Q: What does harmonic transition-state theory on optB88-vdW//rev-vdW-DF2 give for the surface reaction CHC(O)CCHO_ads → CHCC(CH)O_ads + O_ads on single-crystal Ir(100) (remark: the same calculation in rev-vdW-DF2 missed its lab check on barriers; the barrier may be too low, as DFT didn't follow the whole path)?
A: The log10(k1/s⁻¹), forward step, T = 200 °C is 2.4, the log10(k1/s⁻¹), forward step, T = 300 °C is 4.3, the log10(k1/s⁻¹), forward step, T = 400 °C is 5.7 and the base-10 logarithm of the per-site reverse rate constant in s⁻¹ at 300 °C and unit coverages is 4.9.

Task: estimate the harmonic transition-state theory on RPBE//rev-vdW-DF2 result for CH3CH(CH3)OH* → CH3CH(CH2)OH* + H* on Rh(111) precovered with 3.0 CH2CHCH2/nm² (slab area 1.01 × 10⁻¹⁴ cm² per cell) (remark: may be too fast, as any rise to the separated fragments isn't counted; the reactant is unbound in this method, so this means little).
Answer: log10(k1/s⁻¹), forward step, T = 200 °C -0.1, log10(k1/s⁻¹), forward step, T = 300 °C 2.0 and log10(k1/s⁻¹), forward step, T = 400 °C 3.6

Task: estimate the harmonic transition-state theory on rev-vdW-DF2 result for the dissociation of adsorbed N2 into 2 N adatoms on Mo(321) with NH preadsorbed at 12.6 nm⁻² (slab area 1.11 × 10⁻¹⁴ cm² per cell) (remark: this method missed its lab check on clean surfaces' barriers; the barrier may be too high, as the path starts above the reactants' lowest state; the layer rearranges into a higher form than its reference, and a lower one may exist).
Answer: log10(k1/s⁻¹), forward step, T = 200 °C 2.7, log10(k1/s⁻¹), forward step, T = 300 °C 4.3, log10(k1/s⁻¹), forward step, T = 400 °C 5.4 and base-10 logarithm of the per-site reverse rate constant in s⁻¹ at 300 °C and unit coverages -10.9

Task: estimate the harmonic transition-state theory on RPBE//rev-vdW-DF2 result for the reaction cyclo[C(CHC)CCCHCH]* → cyclo[CCCCHCH]* + CHC* on Ru(10-15) precovered with 8.9 O per nm² (1.35 nm² cell) (remark: the layer rearranges into a higher form than its reference, and a lower one may exist; the search may have missed a lower arrangement of the layer).
Answer: log10(k1/s⁻¹), forward step, T = 200 °C -1.7, log10(k1/s⁻¹), forward step, T = 300 °C 0.9, log10(k1/s⁻¹), forward step, T = 400 °C 2.8 and base-10 logarithm of the per-site reverse rate constant in s⁻¹ at 300 °C and unit coverages 4.6